PBE gives Cs7Au3Sn4 (#215) a computed band gap of 0.38 eV.
PBE predicts that Cs3LaF6 (#225) has a volume per atom of 27.8 A^3/atom.